{"formula": "CsTlF3", "sg": "Fm-3m", "case": "(100) surface", "xc": "r²SCAN+rVV10", "surface energy [J/m2]": 0.33}
{"formula": "AgO3Rh", "sg": "P-1, #2", "xc": "r²SCANh", "remark": "the magnetic order is undecided", "magnetic moment [μB/atom]": 0.00}
{"formula": "Al9Mg2Nb2Sc2Zr4", "sg": "P-6m2, #187", "xc": "r2SCAN", "energy above competing phases [meV/atom]": 33, "states at Fermi level [per eV per atom]": 0.42}
{"formula": "ScIn7O12", "sg": "R-3", "xc": "r2SCAN", "bulk modulus [GPa]": 178}
{"formula": "Cu12Ni6O", "sg": "P21/m, #11", "xc": "r2SCAN", "bulk modulus [GPa]": 164}
{"formula": "osmium disilicide (OsSi2)", "sg": "Cmce, #64", "case": "start: r²SCAN", "measured": "band gap 1.4 eV (β-FeSi2 type, orthorhombic, 300 K, indirect)", "xc": "GW (G₀W₀@r²SCAN)", "calculated band gap [eV]": 1.26}
{"formula": "Li7N7Zr4", "sg": "P3m1, #156", "xc": "r2SCAN", "magnetic moment [μB/atom]": 0.00}
{"formula": "Al3C", "sg": "R-3m, #166", "case": "(10-14)-oriented surface", "xc": "RPBE", "adsorption energy of O by RPBE [eV]": -1.96}
{"formula": "Cs3In4B4N4", "sg": "P-6m2", "xc": "r²SCAN+rVV10", "volume [Å³/atom]": 26.2}
{"formula": "Rh3Th", "sg": "Pm-3m, #221", "xc": "r2SCAN", "shear modulus [GPa]": 79, "Young's modulus [GPa]": 206}
{"formula": "BNi4Pr", "sg": "P6/mmm, #191", "xc": "r2SCAN", "density [g/cm³]": 8.38, "energy above competing phases [meV/atom]": -8, "states at Fermi level [per eV per atom]": 0.38}
{"formula": "W3ZnZr", "sg": "P4/nmm, #129", "xc": "r2SCAN", "shear modulus [GPa]": 97, "Young's modulus [GPa]": 249}
{"formula": "As8BrIn23MnSe23", "sg": "Cm, #8", "case": "(1 1 -2)-oriented surface", "xc": "r²SCAN+rVV10", "surface energy [J/m2]": 0.68}
{"formula": "Sc2Hf7N10", "sg": "C2/m", "xc": "r2SCAN", "volume [Å³/atom]": 12.1}
{"formula": "Cs3AlP2", "sg": "C2/m", "xc": "r²SCAN+rVV10", "magnetic moment [μB/atom]": 0.00}
{"formula": "Y2TiO5", "sg": "C2/c", "xc": "r²SCAN+rVV10", "calculated band gap [eV]": 3.48}
{"formula": "AsBa5Mo4O20", "sg": "P-1, #2", "xc": "r²SCAN+U", "bulk modulus [GPa]": 63}
{"formula": "Pt8V", "sg": "I4/mmm, #139", "case": "(2 1 1)-oriented surface", "xc": "r2SCAN", "surface energy [J/m2]": 2.12}
{"formula": "GeI3In", "sg": "Pnma, #62", "xc": "r²SCAN+rVV10", "bulk modulus [GPa]": 18}
{"formula": "CuAsTe", "sg": "Pnma", "case": "(201) surface", "xc": "r2SCAN", "work function [eV]": 4.71}
{"formula": "CaPaSb2", "sg": "I41/amd", "case": "(100) surface", "xc": "r2SCAN", "work function [eV]": 3.87}
{"formula": "Be4CdMgTe8Zn2", "sg": "P-4, #81", "xc": "r2SCAN", "magnetic moment [μB/atom]": 0.00}
{"formula": "As3Nd4Se", "sg": "I4/mmm, #139", "xc": "r²SCAN+rVV10", "volume [Å³/atom]": 26.9}
{"formula": "CaHgO2", "sg": "P63/mmc, #194", "xc": "r2SCAN", "bulk modulus [GPa]": 77}
{"formula": "NTi2Zn", "sg": "Cmcm, #63", "xc": "r2SCAN", "magnetic moment [μB/atom]": 0.00}
{"formula": "MgAl3SnN5", "sg": "I-4", "case": "(312) surface", "xc": "r2SCAN", "remark": "may be polar", "surface energy [J/m2]": 2.64}
{"formula": "LiCa6LaTi8O24", "sg": "Pm", "case": "(110) surface", "xc": "r2SCAN", "surface energy [J/m2]": 1.29}
{"formula": "HfK2O8P2", "sg": "P-3, #147", "xc": "HSE06", "calculated least direct gap [eV]": 6.93}
{"formula": "Na4S5Zn3", "sg": "Pnma, #62", "xc": "r2SCAN", "electronic permittivity by r2SCAN": 4.46}
{"formula": "CsK7Si8", "sg": "P4122, #91", "xc": "HSE06", "calculated band gap [eV]": 1.82}
{"formula": "Hf8N2O", "sg": "C2/m, #12", "xc": "r²SCAN+rVV10", "magnetic moment [μB/atom]": 0.00}
{"formula": "Si4Sn", "sg": "I41/a, #88", "xc": "r²SCAN+rVV10", "shear modulus [GPa]": 56, "Young's modulus [GPa]": 138}